| Compound | Symmetry | Case | lab value | Method | Remark | Result |
|---|---|---|---|---|---|---|
| Ga6P4SbAs | Cm | - | - | r2SCAN meta-GGA | without LO-TO splitting | highest optical phonon frequency at Γ 377 cm-1 |
| cubic perovskite CaCsCl3 | - | biaxially strained by -3% in the (110) plane | - | DFT (PBE) | without LO-TO splitting | highest optical phonon frequency at Γ 294 cm-1 |
| rhombohedral SnPbPAs | R3m, rhombohedral | - | - | PBE+D3(BJ) | - | volume 32.4 Å³ per atom |
| MgCdZnO3 | P3m1 | +4.5% uniaxial strain along [0001] | - | DFT (PBE) | - | average lateral strain -1.270 % |
| Ga3PAsSb | Imm2 | - | - | DFT (PBE) | doubtful: the gap is so narrow that the bands may be crossed or inverted | calculated smallest direct gap 0.064 eV |
| orthorhombic AlIn2As3 | Imm2, orthorhombic | - | - | DFT (PBE) | - | volume 27.5 Å³ per atom |
| monoclinic Ta2FeMnO8 | Cm, monoclinic | - | - | PBE+U | - | max. atomic spin moment ms 4.310 Bohr magnetons |
| tetragonal Cu2WTi | P4/mmm, tetragonal | - | - | MACE-MPA-0 (machine-learned potential) | - | K0 151 GPa |
| monoclinic ordered Al0.75Ga0.25P | Cm, monoclinic | - | - | GW (G0W0@PBE) | - | calculated smallest direct gap 2.565 eV |
| orthorhombic CrNbN2 | Pmm2, orthorhombic | under uniaxial strain of +2.4% in the [001] direction | - | WC | - | calculated bandgap 0.00 eV |
| berndtite (SnS2) | P-3m1, trigonal | biaxially strained by +1.6% in the (0001) plane | unstrained SnS2 (CdI2 type, berndtite, P-3m1): band gap 2.2 eV | PBE+D3 | - | calculated bandgap 1.00 eV |
| rhombohedral BiCuF4 | R-3m, rhombohedral | external pressure of 10 GPa | - | r2SCAN meta-GGA | - | change in cell volume -10.26 % |
| cubic CaF2 | Fm-3m, cubic | under uniaxial strain of -1% in the [001] direction | - | MACE-MPA-0 (machine-learned potential) | - | lowest ω_opt(Γ) (< 0 if imaginary) 211.9 cm-1 |
| rhombohedral IrCo3Si4 | R3, rhombohedral | - | - | PET-OMat-S (machine-learned potential) | - | volume 11.6 Å³ per atom |
| double perovskite NbScBa2O6 | - | biaxially strained by -0.8% in the (001) plane | - | PET-OMat-S+D3(BJ) (machine-learned potential) | - | strain-induced change in total energy 1.810 meV/atom; direction-averaged in-plane stress σip (positive for tension) -2.595 GPa |
| orthorhombic ordered Ta0.8Nb0.2N | Amm2, orthorhombic | - | - | DFT (PBE) | - | electronic density of states near the Fermi level (within about 0.2 eV) 0.041 states/eV per atom |